| Formula | Space group | System | Method | Remark | Result | observed |
|---|---|---|---|---|---|---|
| AlTaO4 | Cmc21, #36 | - | DFT (PBE) | - | theoretical density 6.143 g/cm³; ⟨d_NN⟩ 1.851 Å; lattice parameter a 3.635 Å; unit-cell parameter b 16.12 Å; unit-cell edge length c 5.018 Å; average Al-site bond length (7 nearest neighbors) 2.237 Å | AlTaO4 (alumotantite, Pbcn): density = 7.47 g/cm³ |
| Mg4GeSnO8 | P3m1, #156 | - | MACE-MPA-0 (machine-learned potential) | - | bulk modulus B 103 GPa | - |
| Fe2HfTiO6 | R3, #146 | at 3 GPa | DFT-LDA | - | maximum atom-resolved spin moment 0.000 Bohr magnetons | - |
| Fe2PtNi | I4/mmm, #139 | - | r2SCAN meta-GGA | doubtful: it includes the strain energy of another functional's geometry | enthalpy of formation -0.23 eV atom⁻¹ | - |
| nitratine (NaNO3) | R-3c, #167 | -0.5% uniaxial strain along [11-20] | DFT (PBEsol) | - | strain energy E_s 0.070 meV per atom; uniaxial normal stress (compression negative) -0.197 GPa | - |
| Sn3Pb3Si2 | P3m1, #156 | +2% uniaxial strain along [1-100], other dimensions held | HSE06 hybrid DFT | doubtful: it includes the strain energy of another functional's geometry | strain energy E_s 2.454 meV per atom | - |
| Y3TiO6 | P-62m, #189 | +1.5% biaxial strain in the (0001) plane | MACE-MPA-0 (machine-learned potential) | - | cell volume per atom 17.9 A^3/atom | - |
| magnesite (MgCO3) | R-3c | - | DFT-LDA | - | theoretical energy band gap 4.81 eV | - |
| Cd3ZnSe4 | Cmmm, #65 | - | AM05 | - | cell volume per atom 21.5 A^3/atom | - |
| CaCd2 | I4/mmm | - | PET-OMat-S (machine-learned potential) | doubtful: it relaxed to a cell whose proportions differ from the given one's by over 8% | enthalpy of formation -0.29 eV atom⁻¹ | - |
| Ti2TaW3 | P3m1, #156 | +0.8% biaxial strain in the (0001) plane | r2SCAN meta-GGA | - | cell volume per atom 16.5 A^3/atom | - |
| Mg2Ag3In3 | P-6m2, #187 | - | DFT-LDA | - | frequency of the lowest Γ-point optical mode (negative values denote imaginary frequencies) 56.75 cm⁻¹ | - |